Calculated properties

Crystal, Symmetry, Case, Method, Remark, Result
gaseous In(OH), -, name: hydroxoindium, binary-encounter-Bethe (BEB) theory on G0W0 levels//ωB97X-D3(BJ), not checked against measurements, electron impact energy at maximum σ_ion 82 eV
dissociation of adsorbed CH3CH(CH2)NH2 into CH2CH(CH2)NH2* and H* on Al-terminated NiAl(100), -, -, r2SCAN+rVV10//rev-vdW-DF2, not checked against measurements, "reaction energy E_rxn, non-interacting separate adsorbates -0.41 eV"
ordered In0.5Al0.5P, #115, "point defect Fe(Al), under the most favourable growth conditions for the dopant, Δμ_Fe = -0.14 eV and Δμ_Al = -0.74 eV relative to the elemental phases", r2SCAN with HSE06 band edges, not converged with the cell's size; not checked against measurements, formation energy at the VBM for charge state +1 1.45 eV
bilayer of GaSe-type Ga2SSe (Se-Ga-Ga-S from the bottom) on ZrS2 in AbC CaaC stacking, -, "bottom-up stacking notation, uppercase anions, strained into a commensurate 1×1 cell", rev-vdW-DF2, not checked against measurements; sensitive to the choice of valence shells, energy relative to AbC AbbA stacking 71.53 meV per unit cell; perpendicular distance between facing atomic planes of neighbouring layers 3.613 angstrom
"aqueous conversion of [B(H2PO4)2(OH)(H2O)] (tetrahedral, singlet, ligand bound by 2 phosphoryl O, protonated at phosphoryl O ×4) to [B(H2PO4)2(OH)] (trigonal planar, singlet, ligand bound by 2 phosphoryl O, protonated at phosphoryl O ×4)", -, "balanced by liquid water; ligand, in any protonation state: phosphate", LC-ωPBE-D3(BJ)/SMD//B3LYP-D4 with no outer waters, not checked against measurements, standard-state Gibbs free energy change (25 °C) 9.2 kJ mol⁻¹
cubic indium(III) oxide, -, "(Ga(In) + V(In)) complex, In sites with 6 O ligands, mean bond length 2.19 Å, and 6 O ligands, mean bond length 2.19 Å, net spin moment 0 μB when the charge is -1 and 1 μB when it is -2, metastable geometry at charge -1", DD-r2SCAN, a lower electronic state was found; one charge is never the lowest (negative U); one vibration describes it poorly; from an extrapolated curve; such values missed their lab check, "Huang–Rhys factor in charge state -2, starting from the geometry of charge state -1 140"
bromellite (beryllia), -, point defect Ta(Be), G₀W₀@r2SCAN + r2SCAN relaxation energies, "spin-orbit coupling matters here, and is left out; less sure for a partly filled d or f shell; a charge may not be stable; the host's gap may be too narrow; not converged with the cell's size; not checked against measurements", ε(−/2−) − E_v 9.03 eV
the reaction Rh(cod)(Cp)* → Rh(Cp)* + cod* on Rh(211) precovered with 7.9 O per nm², -, "1.78 nm² cell, cod: 1,5-cyclooctadiene", RPBE//rev-vdW-DF2, DFT didn't follow the whole path; the top lies below the separated reactants or products, "apparent activation barrier, referenced to the gas-phase reactant 1.54 eV"
amorphous In-Zn oxide (In:Zn = 1:1), -, "O atom (bonded to 1 In and 3 Zn; 2.55 Å from the defect) at an O vacancy with one H 2.3 Å away (charge -1; as H on metal; the missing O was bonded to 1 In and 3 Zn; the metals nearest to the vacant site are In at 1.9 Å, Zn at 2.0 Å, Zn at 2.2 Å, Zn at 2.2 Å and In at 3.0 Å)", r2SCAN, "such values missed their lab check; a learned potential made the glass; it may ionize in a larger cell; metals trap two of the electrons, and in HSE06 such forms are almost never as stable as charge +1", oxygen-17 quadrupolar coupling C_Q 3.09 MHz; asymmetry parameter η of the electric field gradient tensor 0.77
amorphous Ga2O3, -, "reaction Ga-O + NH3 → Ga-NH2 + H-O of one molecule with one Ga-O bond, at one 2.01 Å bond picked as typical, with the attacked Ga bonded to 6 O, and the leaving O to 3 Ga at angles of 112° and 136° to the bond", transition-state theory on r2SCAN+rVV10, "not checked against measurements; a learned potential made the glass; other bonds change too; the search is unsure in glasses with a metal; rough, as the saddle's unstable mode wasn't resolved; includes a lasting rearrangement of the glass; a higher saddle may lie on the way; no tunnelling or back reaction", "lg r at 400 °C (reaction frequency r per bond in s⁻¹, gas uptake equilibrated at 1 bar) -11.8; lg r at 900 °C (reaction frequency r per bond in s⁻¹, gas uptake equilibrated at 1 bar) -5.0"
Si impurity at the Σ5 (210)[001] symmetric tilt grain boundary in face-centered cubic Al, -, "solute swapped for an Al atom 1.3 Å from the plane of the boundary, one per 0.89 nm² of boundary area", r2SCAN, this method missed its lab check, impurity segregation energy with respect to the substitutional position in bulk Al (negative = attractive) -0.34 eV
HCHO* → CH2* + O* on Al/Ru-terminated RuAl(110), -, -, RPBE//rev-vdW-DF2, not checked against measurements, "reaction energy E_rxn, non-interacting separate adsorbates -0.67 eV"
isolated Pb atom on free-standing monolayer 1H-MoS2 with one Nb-for-Mo substitution, -, adatom at its binding site, r2SCAN+rVV10, -, "q_Bader(Pb) 0.74 e; Hirshfeld spin population of Pb, N↑ − N↓ 0.69 Bohr magnetons; N↑ − N↓ 1 Bohr magnetons; closest Pb–S distance 2.72 angstrom"
(2×1) Si(100) with one hydrogen atom chemisorbed on each atom of the surface dimers, -, "etch step Br2(g) → Br (on a further Si and a further Si) + Br (on a further Si), with the surface's Si-Si parted (the first reaction of Br2 near the Si-Si back bond of (*Si)2SiBr2; once the site has reacted with 1 HBr), 1.18 nm² surface cell", transition-state theory on RPBE//r2SCAN+rVV10, r2SCAN+rVV10 missed its lab check on barriers; a lower path may exist; another bond may react more easily, log₁₀ of the barrier-crossing rate (s⁻¹ per free site) from the gas phase at 25 °C and 1 Torr -12.7; log₁₀ of the barrier-crossing rate (s⁻¹ per free site) from the gas phase at 250 °C and 1 Torr -6.5; log₁₀ of the barrier-crossing rate (s⁻¹ per free site) from the gas phase at 600 °C and 1 Torr -3.0
diamond-cubic Ge, Fd-3m, "Pt on Ge's site, at the measured lattice, charge +1, spin 1/2, about C3v symmetry, nucleus: Pt with 4 Ge at 2.41 Å, part of the defect and with the most spin", DD-PBE0 on HSE06 geometries, "transition-metal guests' couplings missed their lab check; sensitive to the k-mesh; much of the isotropic part may be the PAW potential's error; rough, as it's sensitive to the k-mesh; the orbital term is left out, and may be large", isotropic hfcc for ¹⁹⁵Pt -149 MHz
polar orthorhombic (Pca21) HfO2 with Ca on 6.25% of the cation sites and Ta on 12.5% of the cation sites, -, "fully relaxed, one Hf26Ta4Ca2O64 special quasirandom structure (SQS), single-domain, x_1 along the long axis and x_3 along P, with P referenced to fluorite", r2SCAN+rVV10, "not checked against measurements; the atoms moved further after the cell was relaxed, which leaves some stress", piezoelectric stress coefficient e33 -1.57 C/m²; piezoelectric stress coefficient e31 -1.78 C/m²; piezoelectric stress coefficient e32 -1.51 C/m²; piezoelectric stress coefficient e15 -0.18 C/m²; piezoelectric stress coefficient e24 0.75 C/m²
alpha-Al2O3, R-3c, "C on Al's site, net spin 1 μB at charge 0 and 0 μB at charge -1", r2SCAN, it has rearranged away from the named sites; such values missed their lab check, "PL FWHM (0 K, hole capture, initial charge -1) 0.88 eV"
"CH/TaSi2(10-12) (Si-terminated, Si precoverage 15.7 nm⁻²)", -, surface cell area 1.53 nm², r2SCAN+rVV10//rev-vdW-DF2, "the same calculation in rev-vdW-DF2 missed its lab check on clean surfaces; the surface itself rearranges; the layer rearranges into a higher form than its reference, and a lower one may exist; an adsorbed state may be short-lived; the layer has a lower arrangement that the search missed; the layer is metastable", ΔE_f [CH4(g)/H2(g) reference] 0.66 eV; adsorption energy penalty vs. the clean surface (positive = weaker binding) -0.11 eV
amorphous In-Ga-Zn oxide (In:Ga:Zn = 2:3:1), -, "Ga atom (bonded to 4 O; 3.46 Å from the defect) at interstitial H (charge -1; as a hydroxyl; nearest metals In at 2.3 Å, Ga at 2.5 Å, Ga at 2.6 Å, Ga at 2.7 Å and Zn at 3.0 Å)", r2SCAN, "such values missed their lab check; a learned potential made the glass; metals trap two of the electrons, and in HSE06 such forms are almost never as stable as charge +1; includes a lasting rearrangement of the glass; the sign means little, as η is near 1", C_Q (e²qQ/h) of ⁷¹Ga -14.4 MHz; asymmetry parameter η of the electric field gradient tensor 0.94
a-GaZnO (Ga:Zn = 1:1), -, "O atom (neighbours Ga at 1.90 Å (which has 3 O), Ga at 1.95 Å (4 O), Zn at 1.99 Å (4 O), Zn at 2.15 Å (4 O); 1.58 Å from the defect) at an O vacancy (charge +1; the missing O was bonded to 2 Ga and 1 Zn; nearest metals Ga at 1.6 Å, Ga at 2.0 Å, Zn at 2.4 Å, Zn at 3.1 Å and Zn at 3.2 Å)", r2SCAN, not checked against measurements; a learned potential made the glass; this form is never the stable one in HSE06, oxygen-17 isotropic hyperfine coupling (HFC) -47.8 MHz; ¹⁷O hyperfine principal value (smallest in magnitude) -37.7 MHz; oxygen-17 principal hyperfine parameter A of intermediate magnitude -37.9 MHz; ¹⁷O HFC tensor principal value of greatest magnitude -67.8 MHz
amorphous In-Ga-Zn-O (In:Ga:Zn = 3:1:2), -, "O atom (bonded to 1 In and 3 Zn; 3.23 Å from the defect) at an O vacancy with one H 4.0 Å away (charge -1; as H on metal; the missing O was bonded to 2 In and 2 Zn; the metals nearest to the vacant site are In at 1.3 Å, In at 1.7 Å, In at 2.8 Å, Zn at 3.8 Å and Ga at 3.8 Å)", r2SCAN, "not checked against measurements; a learned potential made the glass; metals trap two of the electrons, and in HSE06 such forms are almost never as stable as charge +1; without the cell's charged background, about 0.2 eV higher per unit of positive charge; with the core hole its sign may differ", initial-state O 1s core-level binding energy shift relative to the O average in the defect-free film 0.10 eV; initial-state ΔBE(O 1s) vs. the same atom without the defect -0.04 eV
Cu-Al compound Cu2Al3, #164, "freestanding [0001]-oriented nanowire, 0.61 nm in diameter,, 10 atoms per unit cell, composition Al6Cu4, T = 300 K, transport along the wire axis", r2SCAN, not checked against measurements; partly reconstructed from the ideal cut, ballistic conductance at -0.2 eV relative to the Fermi level 3.32 G₀; ballistic conductance at -0.1 eV relative to the Fermi level 0.581 G₀; ballistic conductance at +0.1 eV relative to the Fermi level 0.311 G₀; ballistic conductance at +0.2 eV relative to the Fermi level 2.48 G₀
a-GaZnO (Ga:Zn = 5:1), -, "O atom (bonded to 3 Ga; 3.43 Å from the defect) at interstitial H (charge +1; as a hydroxyl; nearest metals Ga at 2.4 Å, Ga at 2.4 Å, Ga at 2.8 Å, Zn at 2.9 Å and Ga at 3.0 Å)", r2SCAN, "not checked against measurements; a learned potential made the glass; without the cell's charged background, about 0.2 eV higher per unit of positive charge; with the core hole its sign may differ", initial-state O 1s core-level binding energy shift relative to the O average in the defect-free film 0.14 eV; initial-state ΔBE(O 1s) vs. the same atom without the defect 0.05 eV
amorphous In-Zn oxide (In:Zn = 1:5), -, "Zn atom (neighbours O at 1.87, 1.94, 1.95 and 2.41 Å; nearest metal Zn at 2.58 Å; 2.34 Å from the defect) at an O vacancy (charge +2; the missing O was bonded to 1 In and 3 Zn; nearest metals Zn at 2.2 Å, In at 2.3 Å, Zn at 2.3 Å, Zn at 2.5 Å and Zn at 3.3 Å)", HSE06 on r2SCAN geometries, such values missed their lab check; a learned potential made the glass, electric quadrupole interaction constant C_Q(⁶⁷Zn) 43.0 MHz; asymmetry parameter η of the electric field gradient tensor 0.70